An isolated sheet of germanium phosphide (bilayer, parallel stacking, P over Ge) was studied in r2SCAN+D3(BJ), where its IP equals 5.38 eV.
Within rVV10, a sheet of CrSCl (two layers, turned 180°, Cl over Cl) (remark: doubtful) is found to have an IP of 6.44 eV.